compound	symmetry	theory	result
CrNiPd2	P4/mmm	r²SCAN	elastic modulus c11 228 GPa; elastic modulus c12 123 GPa; elastic modulus c13 140 GPa; elastic modulus c33 217 GPa; elastic modulus c44 102 GPa; elastic modulus c66 91.9 GPa
Zr6PdIn	I4/mmm	r²SCAN	real dielectric function ε_1(633 nm) -7.0; imaginary part of the dielectric function at 633 nm 24
YScNi2Al	Imm2	r²SCAN	number of 4d electrons per yttrium atom in filled states 2.3; DOS-weighted average of E − E_F over occupied Y 4d states -2.36 eV; number of 3d electrons per scandium atom in filled states 1.7; DOS-weighted average of E − E_F over occupied Sc 3d states -1.87 eV; number of 3d electrons per nickel atom in filled states 8.9; DOS-weighted average of E − E_F over occupied Ni 3d states -2.10 eV
Ag4SeF	P21/m	r²SCAN	L* 63; CIELAB red-green coordinate a* 2; CIELAB b* 1; C* (CIELAB color) 2
RuPS	P21	r²SCAN	elastic modulus c44 108 GPa; elastic modulus c55 108 GPa; elastic modulus c66 121 GPa; elastic modulus c15 13.4 GPa; elastic modulus c25 -15.2 GPa; elastic modulus c35 -33.3 GPa
MgCdTe2	Pmc21	r2SCAN+rVV10	elastic modulus c44 10.8 GPa; elastic modulus c55 10.9 GPa; elastic modulus c66 12.4 GPa
NaCaScBr6	P-31c	r2SCAN+rVV10	conduction-band effective mass parallel to the ab plane 6.3 m_0; effective electron mass in the c direction 36 m_0
CrTi(PO4)2	P1	r2SCAN+U	elastic modulus c44 65.5 GPa; elastic modulus c55 60.6 GPa; elastic modulus c66 60.3 GPa; elastic modulus c14 -1.1 GPa; elastic modulus c15 8.4 GPa; elastic modulus c16 -3.9 GPa
La2Pd	Pnma	r²SCAN	unscreened free-electron (Drude) plasma energy 2.83 eV; lowest principal unscreened plasma frequency 2.30 eV; position of the lowest plasmon resonance 10.67 eV; plasmonic figure of merit −ε′/ε″ at 633 nm 0.45; absorptance averaged over the solar spectrum in the opaque limit 40 %; luminous transmittance T_lum for a 10 nm thin film 31 %
TaFe4Ga	F-43m	r²SCAN	plasma energy 2.67 eV; rms Fermi velocity ⟨v_F²⟩^(1/2) 2.79 ×10⁵ m/s; λ × ρ_0 21.5 ×10⁻¹⁶ Ω m²; spin polarisation of the current 26 %
Zr6PdZn	I4/mmm	r²SCAN	rigidity modulus 44.1 GPa; modulus of elasticity in tension 117 GPa; Poisson's coefficient ν 0.32; density 7.14 g/cc; bulk modulus under hydrostatic loading 108 GPa; elastic anisotropy index Aᵁ 1.0
C7H4N2O2Se	P21	r2SCAN+rVV10 shifted to the HSE06 gap	energy at which direct absorption first reaches 1 per micrometre 2.96 eV; calculated optical absorption onset relative to E_g 0.00 eV; energy at which direct absorption first reaches 10 per micrometre 3.05 eV; α_direct at λ = 589 nm 0.00 per μm; limiting efficiency of a 0.5-micrometre-thick solar cell based on the direct absorption spectrum 5.0 %